* wurtzite Zn<sub>0.67</sub>Mg<sub>0.33</sub>O doped with Si (2.08% of cation sites), charge-compensated by cation vacancies (2.08% of cation sites), zero stress, one Zn<sub>30</sub>Mg<sub>16</sub>SiO<sub>48</sub> special quasirandom structure (SQS): r²SCAN+rVV10 effective coordination number around Zn 3.9, mean bond length at Zn sites 1.966 Å, effective coordination number around Mg 4.0, mean bond length at Mg sites 1.961 Å, effective coordination number around Si 4.0, mean bond length at Si sites 1.653 Å
* Mn-doped layered hexagonal ZnO (33.3% of cation sites, layers held flat), zero stress, one Zn<sub>32</sub>Mn<sub>16</sub>O<sub>48</sub> special quasirandom structure (SQS): r²SCAN+rVV10 effective coordination number around Zn 4.5, mean bond length at Zn sites 2.036 Å, effective coordination number around Mn 4.8, mean bond length at Mn sites 2.104 Å, effective coordination number around O 4.5, mean bond length at O sites 2.058 Å